First-principles data

compound & space group & case & method & remark & result \\
\hline
rhombohedral Co4Rh3 (11-20) & R-3m, #166 & 5.2-Å-thick slab & r2SCAN meta-GGA & - & mean nearest-neighbor separation 2.433 angstrom; slab thickness between the outermost nuclei 3.921 angstrom; minimum nearest-neighbour distance 2.338 angstrom \\
cubic InPtZr (110) & F-43m, #216 & 6.7-Å-thick slab & r2SCAN meta-GGA & - & mean nearest-neighbor separation 2.695 angstrom; slab thickness between the outermost nuclei 4.635 angstrom; minimum nearest-neighbour distance 2.650 angstrom \\
tetragonal Al7AuLa2 & P4mm, #99 & silicon-for-aluminum substitution (site 2 of 5), substitution level 1/28 & r2SCAN meta-GGA & - & a 4.367 angstrom; unit-cell edge length c 10.96 angstrom; average nearest-neighbor distance at the 5-coordinate dopant site 2.575 angstrom; lattice volume change on a per-atom basis -0.499 % \\
anti-Th3P4-type Yb4As3 & - & neutral hydrogen interstitial, 28-atom simulation cell & r2SCAN meta-GGA & - & maximum host-atom displacement Δr_max 0.036 angstrom \\
wurtzite-derived Mg2PN3 & - & bismuth-for-phosphorus substitution, substitution level 1/8 & r2SCAN meta-GGA & doubtful & substitution energy 7.12 eV \\
orthorhombic ordered In0.5Ga0.5Sb (110) & Pmn2_1, #31 & 8.7-Å-thick slab & r2SCAN meta-GGA & - & surface energy γ 0.61 J m⁻² \\
tetragonal BiCuAu5 & P4/mmm, #123 & - & r²SCAN+SOC & - & near-Fermi-level density of states (DOS, window half-width ≈ 0.4 eV) 0.353 states/eV per atom \\
orthorhombic BiCu3Te4 & Fmm2, #42 & - & MACE-MPA-0 (machine-learned potential) & - & mean atomic volume 29.5 Å³ per atom \\